Calculated properties

A Zn atom (neighbours O at 2.00, 2.05, 2.06 and 2.09 Å; H at 1.70 Å; nearest metal Ga at 3.07 Å; 1.7 Å from the defect) at interstitial H (charge -1; as H on metal; nearest metals Zn at 1.7 Å, Zn at 1.8 Å, Ga at 3.1 Å, Zn at 3.1 Å and Ga at 3.2 Å) in amorphous InGaZnO_x (In/Ga/Zn molar ratio 3/2/1) was studied in r²SCAN ΔSCF (remark: not checked against measurements; a learned potential made the glass; usually not the lowest form at this charge; without the cell's charged background, about 0.2 eV higher per unit of positive charge), where its core-level Zn 2p binding-energy shift (relative to its element's mean in the defect-free film) equals -0.39 eV.

Within HSE, near-interface C interstitial in the nitrided SiO₂/4H-SiC(11-20) stack (0.9 Å into the 4H-SiC from interface 2, bonded to 1 O at charge +2, bonded to 1 N + 3 Si at charge -2) (remark: one site in one model) is found to have a net spin moment (charge state +1) of 1 μB, a length of the C atom's shortest bond, to N (charge state +1) of 1.209 Å, an intrinsic atomic orbital (IAO) charge of the C atom (charge state +1) of -0.23 e and a largest Hirshfeld spin of one atom, on N (charge state +1) of 0.47 μB.

An Al atom (in C2H6Al; bonded to 2 C, and to 3 Cu of the surface) of the adsorbed product of the step AlHMe2 → AlMe2* + H* on clean Cu(111) (at a coverage of 1.14/nm²) was studied in r²SCAN+rVV10 (remark: the product may have lower forms), where its bond length Al-C equals 1.97 Å, its shortest bond length Al-Cu (to the surface) equals 2.50 Å, its longest bond length Al-Cu (to the surface) equals 2.64 Å and its height above the adsorbate-free surface's top heavy atom equals 2.2 Å.

Within r²SCAN, Mg and Ti co-doped wurtzite AlN (16.7% and 16.7% of cation sites, respectively) ((0001) film, +1% biaxial strain, Al₃₂Mg₈Ti₈N₄₈ SQS cell, homogeneous polarization switching via the h-BN-like structure) (remark: the same calculation in r2SCAN+rVV10 missed its lab check; real films switch at far lower fields) is found to have an intrinsic coercive field from the path's steepest slope (forward) of 20.5 MV/cm and an intrinsic coercive field from the path's steepest slope (backward) of 20.0 MV/cm.